Simulation summary

According to PBEsol+D3, BiSbS2 (P3m1) (+2.4% biaxial strain in the (0001) plane) has a calculated band gap of 0.00 eV.